Computed values

Ru2PtAg intermetallic in No. 160, (11-20) surface plane, film 8.1 angstroms in thickness | BEEF-vdW | vacuum work function: 4.8 eV
HfMoN2 in Pnma, (100) surface, 13.6 Å film | BLYP | vacuum work function: 3.7 eV
CuZn2Al intermetallic in No. 59, (100) surface plane, film 8.6 angstroms in thickness | LDA | vacuum work function: 4.4 eV
Sr3MgIn2 in P4/mmm, (110) surface, 5.7 Å film | HSE06 | vacuum work function: 2.6 eV
Nb8Ir intermetallic in No. 139, (100) surface plane, film 9.7 angstroms in thickness | r²SCAN+SOC | vacuum work function: 3.7 eV
Ba3Mg2Zn in P4/mmm, (110) surface, 11.6 Å film | LDA | vacuum work function: 1.2 eV
Ti2Fe intermetallic in No. 139, (110) surface plane, film 12.5 angstroms in thickness | PBEsol | vacuum work function: 4.2 eV
FePt4Pd intermetallic in No. 123, (110) surface plane, film 5.8 angstroms in thickness | r2SCAN | vacuum work function: 5.2 eV